Calculated properties

a free-standing (111) film of 8 cation layers cut from monoclinic (P21/c) ZrO2, with 4 H2O taken up on each face per 49 Å² cell | LDA on r2SCAN+rVV10 geometries (remark: the same calculation in r2SCAN+rVV10 missed its lab check) | surface energy γ (mean of both faces, relative to the crystal and free H2O at 0 K): -0.51 J/m² | [E(slab + n H2O) − E(bare slab) − n E(H2O)]/n: -1.566 eV
a-InGaZnO4 obtained at a quenching rate of 3 K ps⁻¹, O atom (of those within 4 Å) whose 1s level changes most at an O vacancy (charge +2) | r2SCAN ΔSCF (remark: not checked against measurements; a learned potential made the glass; some sites aren't minima in HSE06; some sites include a lasting rearrangement of the glass) | 1σ spread of the O 1s core-level binding-energy shift over 28 sites: 0.34 eV
zinc(II) oxide, copper dopant on a zinc site, charge 0, spin 1/2, about Cs symmetry, nucleus: O with 1 Cu at 1.89 Å and 3 Zn at 1.99 Å, 1.89 Å from the atom with the most spin | DFT-HSE06 (remark: its structure isn't quite that of the measured centre) | ¹⁷O isotropic hyperfine coupling constant: -42.3 MHz | anisotropic part b of the ¹⁷O hyperfine interaction (A∥ = a_iso + 2b): -17.5 MHz | CQ(¹⁷O): -1.81 MHz | nuclear quadrupole coupling asymmetry η: 0.02 | spin density integrated over the atom's Voronoi cell: 0.099 electrons | atomic s spin population ρs (PAW sphere): 0.005 electrons
transition state (HfI4 + Si(OOH)(OSiH3)3 → Hf(OOSi(OSiH3)3)I3 + HI, gas phase), singlet path; second reactant: a molecular model of a hydroperoxide; surface modeled: silica | ωB97X-D3(BJ) (remark: another of the model's groups binds in the highest saddle, which may lie too low) | magnitude of the imaginary vibrational frequency: 557 cm⁻¹ | r_Hf–O (extra reactant–reactant bond): 2.15 Å | Mayer bond order of the additional Hf–O bond between the two reactants: 0.41 | Hirshfeld charge of the first reactant fragment: 0.04 e
O(2×2)/Ru(0001) surface with hcp-site O at 1/4 ML coverage, C atom (bonded to 2 F and C, and to O of the surface) of intact adsorbed hexafluorobutadiene, coverage 0.99 × 10¹⁴ cm⁻² | RPBE ΔSCF on r2SCAN+rVV10 geometries (remark: not checked against measurements; at best metastable, as a reacted form is lower; a bond of the surface opens) | ΔBE(C 1s) vs. C bonded to 2 F and C in C4F6(g) after adding Φ of the adsorbate-free surface: -0.95 eV
conversion of adsorbed MoF5 and adsorbed SiI3 into adsorbed MoF4 and adsorbed SiFI3 on Si-terminated Mo3Si(110) | rev-vdW-DF2 (remark: this method puts whole depositions too far uphill; a bond is so stretched that an adsorbate may be little more than its pieces) | ΔEr (each adsorbed species calculated separately): -0.71 eV
amorphous Ga-Zn oxide (Ga:Zn = 1:1), O atom (bonded to 3 Ga; 3.28 Å from the defect) at an O vacancy (charge +2; the missing O was bonded to 1 Ga and 2 Zn; nearest metals Ga at 1.8 Å, Zn at 2.1 Å, Zn at 2.2 Å, Ga at 3.2 Å and Zn at 3.5 Å) | DFT-r2SCAN (remark: such values missed their lab check; a learned potential made the glass) | ¹⁷O quadrupolar coupling constant C_Q: 4.18 MHz | asymmetry parameter of the nuclear quadrupole interaction: 0.66
an antiparallel bilayer of SnSe2 sliding from AbC AcB to AbC BaC stacking, at -4% biaxial strain, sites lettered from the bottom, anions in capitals | rev-vdW-DF2 (remark: the same calculation in r2SCAN+rVV10 missed its lab check; sensitive to the choice of valence shells) | domain wall (DW) width (shear type, Frenkel-Kontorova estimate): 3.63 nm
bare W(110), C atom (in C10H9ClHf; bonded to H, 2 C and Hf; one of 7 alike) of reacted HfCp2Cl2 (split into C10H9ClHf (on W), H (on W) and Cl (on W)), coverage 0.88 per nm² | RPBE ΔSCF on r2SCAN+rVV10 geometries (remark: not checked against measurements; other products may be lower; a charge-transfer final state, so the main line may lie higher) | core-level C 1s binding-energy shift (relative to C bonded to H, 2 C and Hf in gaseous HfCp2Cl2, after adding the adsorbate-free surface's work function): -0.76 eV
clean (110) facet of Mo, reaction [C4H9S]* + HfCl4 → Cl* + [C4H9S]HfCl3* at a full inhibitor layer of butanethiol (bound by BuSH → C4H9S* + ½ H2; 5.9 per nm²), less one molecule per cell,, 10 Pa gas pressure, 1.54 nm² cell | transition-state theory on optB88-vdW//r2SCAN+rVV10 (remark: not checked against measurements; from a constrained structure, not a true saddle; the top may be a constrained point on the way into the layer; with estimated vibrations) | Arrhenius activation energy at 250 °C, relative to the adsorbed state: 1.83 eV | log10 of the surface reaction rate constant relative to the adsorbed state, k in s⁻¹, T = 250 °C: -4.8 | common logarithm of the rate coefficient for the reverse process (per second) at 250 °C: -7.4 | log10 of the reactive uptake coefficient at 250 °C: -16.6
diamond (carbon), interstitial zinc atom, with 1 × 10²⁰ cm⁻³ of charge-neutral defects | PBEsol (partly with r2SCAN force constants) + T-matrix and Boltzmann transport (remark: the same calculation in r2SCAN missed its lab check; from a small supercell, whose images affect the defect strongly) | average rate of phonon scattering by defects at 4 THz from bond-stiffness changes alone: 0.69 ns⁻¹ | average rate of phonon scattering by defects at 6 THz from bond-stiffness changes alone: 4.0 ns⁻¹ | average rate of phonon scattering by defects at 8 THz from bond-stiffness changes alone: 16 ns⁻¹ | average rate of phonon scattering by defects at 12 THz from bond-stiffness changes alone: 220 ns⁻¹ | average rate of phonon scattering by defects at 16 THz from bond-stiffness changes alone: 200 ns⁻¹ | average rate of phonon scattering by defects at 24 THz from bond-stiffness changes alone: 140 ns⁻¹
monoclinic hafnium dioxide, interstitial hydrogen atom next to an interstitial hydrogen atom, net spin moment: 0 μB for charge 0, 1 μB for charge -1 | DD-r2SCAN (remark: one charge is never the lowest (negative U); such values missed their lab check) | vertical photoionization energy for electron emission from charge state -1: 2.20 eV